Computed values

At the ωB97M-V//PBE0-D3(BJ) level, the gas-phase reaction TiI(OMe)3 → Ti(OMe)3 + I (remark: unsure, as CCSD(T) disagrees) shows a bond dissociation enthalpy at 298 K of 250.9 kJ/mol, a Gibbs energy of reaction at 298 K and 1 bar of 200 kJ/mol, a Gibbs energy of reaction at 500 K and 1 bar of 165 kJ/mol and a Gibbs energy of reaction at 700 K and 1 bar of 129 kJ/mol. At the PBEsol ΔSCF on r²SCAN+rVV10 geometries level, a C atom (in CH3; bonded to 3 H, and to 3 Mo of the surface) of the adsorbed product of the step GaMe3 → GaMe2* + Me* on clean Mo(110) (θ = 0.89 nm⁻²) (remark: its lab check passed, but had no case like this; the product may have lower forms) shows a core-level C 1s binding energy (from the Fermi level, calibrated to one measured line) of 284.31 eV. At the harmonic transition-state theory on optB88-vdW//rev-vdW-DF2 level, CH2N(ads) → CH2(ads) + N(ads) on Ni-terminated δ-Ni2Si(100) (axes b < a < c) (remark: the same calculation in rev-vdW-DF2 missed its lab check on barriers) shows a log10 of the forward rate constant in s⁻¹ (200 °C) of -2.3, a log10 of the forward rate constant in s⁻¹ (300 °C) of 0.3, a log10 of the forward rate constant in s⁻¹ (400 °C) of 2.0 and a log10 of the backward rate constant in s⁻¹ (300 °C, per site at unit coverages) of 5.4. At the hybrid DFT (HSE06) level, a Li substitutional on Ga (LiGa) in alpha-GaN (lowest formation energy configuration for each q) (remark: not checked against measurements) shows a relaxation volume (charge -2, Fermi level at the valence band top) of 1.7 Å³, a relaxation volume (charge -2, Fermi level at the conduction band bottom) of -10.5 Å³, a slope of the formation energy with tensile biaxial strain in the (001) plane (charge -2, Fermi level at the valence band top) of 3 meV/% and a slope of the formation energy with tensile strain under uniaxial stress along [100] (charge -2, Fermi level at the valence band top) of 1 meV/%. At the HSE06+rVV10 on r²SCAN+rVV10 geometries level, one Al atom on free-standing graphene with a divacancy whose 4 rim atoms are replaced by N (remark: the same calculation in r2SCAN+rVV10 missed its lab check) shows a binding energy (at its deepest site, against the free atom, positive if bound) of 8.02 eV and an energy relative to an adatom on the pristine sheet (at its deepest site) of -6.88 eV. At the DFT (r2SCAN) level, chlorine at the coincidence-lattice interface between Mo(110) and the N-terminated (000-1) face of wurtzite-structure AlN (A = 0.84 nm² per solute, coincidence lattice of 6:5 surface meshes, azimuthal rotation 19.5°, AlN strained by 1.4% and -0.6%) (remark: not checked against measurements; an idealized interface, with no sites tried inside the AlN) shows a free-surface segregation energy from a substitutional site in bulk Mo (negative if bound) (solute on the Mo fracture surface) of -6.27 eV. According to optB88-vdW//rev-vdW-DF2, the surface reaction CHNH2(ad) → NH2(ad) + CH(ad) on Si-terminated MoSi2(10-11) (hexagonal phase) (remark: not checked against measurements) has a reaction energy (each species adsorbed separately) of -1.13 eV. At the PBEsol on r²SCAN+rVV10 geometries level, a wurtzite Al0.67Sc0.33N(0001) thin-film capacitor with its top and bottom Pt(111) electrodes shorted together (8 cation planes thick, ordered alloy with zigzag chains of the rarer cation, fcc Pt strained to fit the film, abrupt single-domain model, with Al in place of all the outermost cations at its top interface, at the bottom electrode) (remark: the same calculation in r2SCAN+rVV10 missed its lab check; includes any change in the interface's bonding) shows a change in the electron barrier on polarization switching (pointing away from the electrode minus toward it) of -0.41 eV. At the r²SCAN-D4//ωB97X-D3(BJ) level, the gas-phase ion-pair formation e⁻ + RhCp(C2H4)2 → RhCp(C2H4)⁻ + C2H4⁺ + e⁻ (remark: not checked against measurements) shows a thermochemical threshold energy at 0 K of 10.94 eV. At the rev-vdW-DF2//r²SCAN+rVV10 level, tetrakis(dimethylamido)hafnium adsorbed on a full inhibitor layer of dichlorodimethylsilane (bound by SiMe2Cl2 + H* → SiC2H6Cl* + HCl; 2.6 per nm²), less one molecule per cell, on amorphous Si3N4 with 4.3×10¹⁴ cm⁻² NH2 and 4.3×10¹⁴ cm⁻² NH (surface cell area 1.16 nm²) (remark: not checked against measurements; one patch of a glass that a learned potential made; the slab has a lower form) shows a molecular adsorption energy (negative if bound) of -0.77 eV. According to DFT (r2SCAN), the Lu-Zn compound LuZn12 [I4/mmm, no. 139] (at the r2SCAN equilibrium geometry) has a mean Fermi velocity of 11.2 ×10⁵ m/s. At the binary-encounter-Bethe (BEB) theory on Hartree-Fock orbitals with an ωB97M-V threshold level, gaseous C5F12 (name: perfluoropentane) (remark: not checked against measurements; its ionization threshold is unsure) shows a total electron-impact ionization cross section at 15 eV of 0.105 Å², a total electron-impact ionization cross section at 20 eV of 0.621 Å², a total electron-impact ionization cross section at 30 eV of 4.99 Å², a total electron-impact ionization cross section at 50 eV of 11.4 Å², a total electron-impact ionization cross section at 70 eV of 14.7 Å² and a total electron-impact ionization cross section at 100 eV of 16.5 Å². At the DFT (r2SCAN) level, Mn on Ru's site at the antiphase boundary on (112) in RuAl [Pm-3m] (with a shift of 1/2[11-1], after sliding sideways from the ideal structure) shows a Bader charge of Mn (on the site nearest the fault plane) of 0.27 e, a distance from Mn to its nearest atom (on the site nearest the fault plane) of 2.496 Å, a Bader charge of Mn (far from the fault) of 0.10 e, a distance from Mn to its nearest atom (far from the fault) of 2.655 Å and a relaxation volume (far from the fault) of 1.5 Å³. According to HISS, an O vacancy with added 2 F near the interface of amorphous Al2O3 on amorphous InGaZn4O7 (0.1 Å into the amorphous Al2O3 from interface 1) (remark: one site in one model; a nearby site is lower; a lower state of another sort isn't counted; a lower structure may be missing; not checked against measurements) has a passivation reaction energy (negative if exothermic) exchanging atoms with F2 molecules (Fermi level at mid-gap of amorphous InGaZn4O7) of -6.87 eV and a passivation reaction energy (negative if exothermic) from 2 HF, releasing H2 (Fermi level at mid-gap of amorphous InGaZn4O7) of -0.79 eV. At the PBE0-D3(BJ)//ωB97X-D3(BJ) level, the gas-phase dissociative ionization e⁻ + Nb(NtBu)(NEt2)2 → Nb(NEt2)2 + NtBu⁺ (rearranged) + 2 e⁻ (remark: not checked against measurements) shows a thermochemical threshold energy at 0 K of 11.06 eV. At the r²SCAN+rVV10 level, a supported Au_6 cluster on bare TaC(100) (lowest-energy flat-lying configuration) shows a shortest Au-Au distance within the cluster of 2.68 Å, a shortest distance to a surface C atom of 2.45 Å, a net Bader charge on the cluster of -1.73 e, a net Hirshfeld spin moment on the cluster of 0.0 μB and an adhesion energy against the free cluster frozen in this shape (positive if bound) of 8.91 eV. At the RPBE level, a Ge dangling bond (backed by three Si) near the interface of SiO2 on relaxed Si0.75Ge0.25(001) (0.5 Å into the Si0.75Ge0.25 from interface 2, total charge 0, reaction: Ge• + H2 → Ge-H + H) (remark: one path at one site in one model; the end was held apart, and is no minimum; the same calculation in HSE06 missed its lab check) shows a reaction energy (final less initial state) of 1.62 eV. At the r²SCAN+rVV10 level, the band of the antisymmetric C-H stretch of CH3 bonded to Si (18 modes per cell) on amorphous SiO2 with 2.1 OSiMe3 and 2.1 OH per nm² (1.5 nm² cell) (remark: such values missed their lab check in r2SCAN+rVV10; one small patch, and a learned potential made the glass) shows a harmonic wavenumber (intensity-weighted mean) of 3098 cm-1, an anharmonic wavenumber (Morse estimate) of 2972 cm-1 and a harmonic wavenumber with D in place of H of 2291 cm-1. According to PBE0-D3(BJ)//ωB97X-D3(BJ), the electron-induced dipolar dissociation of gaseous CF3CH2CF3 into F⁻ and CF3CH2CF2⁺ (parent molecule: 1,1,1,3,3,3-hexafluoropropane) (remark: not checked against measurements) has a thermochemical threshold energy at 0 K of 10.26 eV. At the DFT (LDA) level, rutile TiO2 with 2 Ti replaced by Al and 1 oxygen vacancy in a supercell of 16 formula units (epitaxial (110) film at a biaxial strain of +2%, most stable of the arrangements tested, Cm phase, in the ideal rutile frame with a ≤ b) (remark: not checked against measurements; the rutile cell can't hold a distortion that may lower it; for one orientation of the dopants; the cell is polar, so this may be a frozen ferroelectric's response; undoped rutile TiO2 comes out much too soft; includes local shifts around the defects) shows an ionic polarization from formal charges of 12.6 μC/cm². At the ωB97X-D3(BJ) level, the transition state for C6H5NH2 + cyclo[NHSiH2NHSiH2] → C6H5NHSiH2NHSiH2NH2 in the gas phase (singlet path; second reactant: a molecular model of a silazane ring of two Si; surface modeled: silicon nitride) shows a H-N distance (breaking bond) of 1.17 Å, a H-N Mayer bond order (breaking bond) of 0.60, a Si-N distance (breaking bond) of 2.18 Å, a Si-N Mayer bond order (breaking bond) of 0.49, a H-N distance (forming bond) of 1.45 Å and a H-N Mayer bond order (forming bond) of 0.34. At the PBEsol + transition-state theory with r²SCAN vibrations level, V_Zr at the Al/Zr-terminated L1_2 Al3Zr(100) surface (bulk-truncated surface, most stable termination) (remark: the same calculation in r2SCAN missed its lab check on pure metals' adatoms; an unusually large prefactor, for which the harmonic approximation is untested) shows a log10 of the defect's own diffusion coefficient in cm²/s at 300 °C of -24.2, a log10 of the surface mass-transport diffusivity δD in cm³/s at 100 °C (stoichiometric crystal) of -53.5, a log10 of the surface mass-transport diffusivity δD in cm³/s at 300 °C (stoichiometric crystal) of -37.0 and a log10 of the surface mass-transport diffusivity δD in cm³/s at 400 °C (stoichiometric crystal) of -32.4. According to DFT (r2SCAN), F-for-O substitution in the TiN(001)/a-HfO2/TiN(001) stack (excess O: 5.2 nm⁻²) (distance to the outermost electrode plane 5.2 Å, interface 1, in am-HfO2, coordination 3 Hf, sheet density 8.6×10¹³ cm⁻²) (remark: one site in one model; not checked against measurements) has a formation energy at the electrode's Fermi level (against F2 molecules and O2 molecules) of -1.03 eV. According to transition-state theory on optB88-vdW//r²SCAN+rVV10, the reaction O-H* + RuCp2 → O-Ru(C5H5)* + CpH (RuCp2 = bis(cyclopentadienyl)ruthenium) on hydroxylated m-ZrO2(-111) slab carrying 4.5 bridging OH per nm² (1.33 nm² surface unit cell, gas-phase pressure of 10 Pa) (remark: r2SCAN+rVV10 missed its lab check on sticking probabilities; an upper limit) has a log10 of the net rate per site in s⁻¹, ignoring competing reactions (150 °C) of -11.7, a log10 of the net rate per site in s⁻¹, ignoring competing reactions (250 °C) of -9.6, a log10 of the net rate per site in s⁻¹, ignoring competing reactions (350 °C) of -8.1 and a log10 of the net rate per site in s⁻¹, ignoring competing reactions (450 °C) of -7.0.